First-principles data

compound & symmetry & theory & minimum optical phonon frequency ω$_{min}$ at the Γ point (imaginary modes negative) [cm^-1] \\
\hline
InRh$_2$NiC & P4/mmm & MACE-MPA-0 (machine-learned potential) & 69.88 \\